crystal, case, functional, remark, ΔE_vac(doped) − ΔE_vac(undoped) with ΔE_vac taken as positive minus negative polar face [eV]
a free-standing (001) film of 6 cation layers cut from polar orthorhombic (Pca21) ZrO2, "polar axis c, 1×2 cell, with 2 × (OH⁻ added on the positive face and H⁺ added on the negative face), doped with 1 N for O and 1 F for O per 53 Å² cell, dopants in the outermost cation layer at the polarization's negative face", PBEsol on r²SCAN+rVV10 geometries, not checked against measurements; sensitive to the arrangement of H, -0.73